Simulation summary

compound; symmetry; system; functional; remark; result
polar orthorhombic (Pca21) Hf0.5Zr0.5O2 with Ba on 3.12% of the cation sites and compensating vacancies on 1.56% of the O sites; -; (111) film at -1% biaxial strain, one quasi-random Zr16Hf15BaO63 cell; r²SCAN+rVV10; -; "crystal density 8.205 g/cm3; effective frequency of the polar phonons 310 1/cm"
solid Nb(NtBu)(NMe2)3; -; molecular crystal in R-3 with Z = 2 in the primitive cell, ordered approximant of a disordered structure; rev-vdW-DF2; -; "calculated density 1.288 g/cm3; lattice constant a 11.196 Å; lattice constant c 21.115 Å; wavenumber of the softest optical mode at Γ 36 1/cm"
monoclinic (P21/c) Hf0.5Zr0.5O2 with Ga on 6.25% of the cation sites and compensating vacancies on 1.56% of the O sites; -; clamped to the polar phase's (001) plane at -3% biaxial strain, in its own lowest orientation, one quasi-random Hf15Zr15Ga2O63 cell; r²SCAN+rVV10; -; "crystal density 8.125 g/cm3; effective frequency of the polar phonons 364 1/cm"
solid Al(tmeda)H3; -; chain structure, P21/c, Z = 4 (primitive cell); rev-vdW-DF2; -; "calculated density 1.013 g/cm3; unit-cell length along the unique axis 10.010 Å; wavenumber of the softest optical mode at Γ 27 1/cm"
tetragonal Al2Cu; I4/mcm, no. 140; Al randomly substituted for Cu, 11.9 defects per 100 lattice sites, i.e. 36% of the Cu sublattice; PBEsol; -; "crystal density 3.74 g/cm3; volumetric strain with respect to the ideal crystal with an equal number of sites (error bar of at least 0.5 percentage points) 6.7 %"
cerium-doped tetragonal-phase ZrO2 (P42/nmc), doping level 12.5% of cation sites; -; coherent with the (111) plane of the polar phase at -2% biaxial strain, in its own most stable orientation, one SQS supercell (Zr28Ce4O64); r²SCAN+rVV10; -; "crystal density 6.290 g/cm3; effective frequency of the polar phonons 220 1/cm"
Gd-doped polar orthorhombic Hf0.5Zr0.5O2 (Pca2₁) with Gd on 12.5% of cation sites and charge-compensating vacancies on 3.12% of O sites; -; (001) film, εxx = εyy = 0%, single SQS cell (Hf14Zr14Gd4O62); r²SCAN+rVV10; -; "crystal density 8.137 g/cm3; effective frequency of the polar phonons 287 1/cm"
Ge-doped monoclinic ZrO2 (P21/c) with 6.25% of cation sites substituted; -; coherent with the (111) plane of the polar phase at -1% biaxial strain, in its own most stable orientation, one SQS supercell (Zr30Ge2O64); r²SCAN+rVV10; the monoclinic phase is strongly distorted; "crystal density 5.800 g/cm3; effective frequency of the polar phonons 305 1/cm"
K-doped polar orthorhombic ZrO2 (Pca2₁) with K on 6.25% of cation sites and charge-compensating vacancies on 4.69% of O sites; -; stress-free, Zr30K2O61 SQS supercell, one configuration; r²SCAN+rVV10; a more distorted form of the stress-free polar phase is lower; "crystal density 5.736 g/cm3; effective frequency of the polar phonons 300 1/cm"
Ca- and W-codoped o-ZrO2 (Pca2₁), Ca at 6.25% and W at 6.25% of the cation sublattice; -; stress-free, Zr28Ca2W2O64 SQS supercell, one configuration; r²SCAN+rVV10; -; "crystal density 6.145 g/cm3; effective frequency of the polar phonons 294 1/cm"
Y-doped polar orthorhombic HfO2 (Pca2₁) with Y on 6.25% of cation sites and charge-compensating vacancies on 1.56% of O sites; -; (111) film, εxx = εyy = +2%, single SQS cell (Hf30Y2O63); r²SCAN+rVV10; -; "crystal density 9.912 g/cm3; effective frequency of the polar phonons 277 1/cm"
polar orthorhombic (Pca21) HfO2 with Cr on 18.8% of the cation sites and compensating vacancies on 4.69% of the O sites; -; stress-free, one quasi-random Hf26Cr6O61 cell; r²SCAN+rVV10; -; "crystal density 9.475 g/cm3; effective frequency of the polar phonons 299 1/cm"
gadolinium–titanium co-doped tetragonal HfO2 (P42/nmc), on 12.5% and 6.25% of cation sites respectively, with 3.12% of O sites vacant as compensation; -; stress-free, Hf26Gd4Ti2O62 SQS supercell, one configuration; r²SCAN+rVV10; "the tetragonal cell is distorted, and is tetragonal only on average; nearer to cubic than to tetragonal"; "crystal density 9.855 g/cm3; effective frequency of the polar phonons 285 1/cm"
wurtzite AlN co-doped with Mg (16.7% of cation sites) and Zr (16.7% of cation sites); -; (0001) film, εxx = εyy = -2%, single SQS cell (Al32Mg8Zr8N48); r²SCAN+rVV10; -; "crystal density 3.788 g/cm3; effective polar phonon wavenumber perpendicular to c 613 1/cm; effective polar phonon frequency parallel to c 519 1/cm"
wurtzite AlN alloyed with Sc at 25% of the cation sites; -; (0001) film, εxx = εyy = -2%, single SQS cell (Al36Sc12N48); r²SCAN+rVV10; -; "crystal density 3.437 g/cm3; effective polar phonon wavenumber perpendicular to c 649 1/cm; effective polar phonon frequency parallel to c 559 1/cm"
solid Hf2(NMe2)8; -; molecular solid, space group: C2/c, formula units per primitive cell: 2; rev-vdW-DF2; -; "calculated density 1.900 g/cm3; unit-cell length along the unique axis 8.397 Å; wavenumber of the softest optical mode at Γ 19 1/cm"
Ce-doped monoclinic HfO2 (P21/c) with 6.25% of cation sites substituted; -; coherent with the (001) plane of the polar phase at -2% biaxial strain, in its own most stable orientation, one SQS supercell (Hf30Ce2O64); r²SCAN+rVV10; -; "crystal density 10.229 g/cm3; effective frequency of the polar phonons 355 1/cm"
wurtzite AlN co-doped with B (16.7% of cation sites) and Lu (16.7% of cation sites); -; stress-free, Al32B8Lu8N48 SQS supercell, one configuration; r²SCAN+rVV10; -; "crystal density 4.925 g/cm3; effective polar phonon wavenumber perpendicular to c 587 1/cm; effective polar phonon frequency parallel to c 492 1/cm"
Lu- and Nb-codoped o-ZrO2 (Pca2₁), Lu at 3.12% and Nb at 3.12% of the cation sublattice; -; stress-free, Zr30LuNbO64 SQS supercell, one configuration; r²SCAN+rVV10; -; "crystal density 6.166 g/cm3; effective frequency of the polar phonons 304 1/cm"
solid Pd(C9H5F5NO)2 (C9H5F5NO has SMILES [O-]C(=Cc1ccccn1)C(F)(F)C(F)(F)F); -; molecular solid, space group: P21/c, formula units per primitive cell: 2; rev-vdW-DF2; -; "calculated density 2.081 g/cm3; unit-cell length along the unique axis 5.900 Å"
solid Ag2(C10H19N2)2 (C10H19N2 has SMILES CC(C)(C)N=C1CCC(C)(C)[N-]1); -; molecular solid, space group: P21/c, formula units per primitive cell: 2; rev-vdW-DF2; -; "calculated density 1.656 g/cm3; unit-cell length along the unique axis 9.546 Å"
solid Ti(C5Me5)(C5H7N2)Cl2 (C5H7N2 has SMILES Cc1cc(C)[n-]n1); -; molecular solid, space group: P-1, formula units per primitive cell: 2; rev-vdW-DF2; -; calculated density 1.428 g/cm3
(Y, V)-codoped t-ZrO2 (P42/nmc) with dopants on 9.38% and 9.38% of cation sites, respectively; -; stress-free, Zr26Y3V3O64 SQS supercell, one configuration; r²SCAN+rVV10; -; "crystal density 5.835 g/cm3; effective frequency of the polar phonons 245 1/cm"
solid Zr(C12H20N)(C7H7) (C12H20N has SMILES CC(C)(C)c1ccc(C(C)(C)C)[n-]1, C7H7 has SMILES C1=CC=C[CH-]C=C1); -; molecular solid, space group: P21/c, formula units per primitive cell: 4; rev-vdW-DF2; -; "calculated density 1.400 g/cm3; unit-cell length along the unique axis 29.826 Å"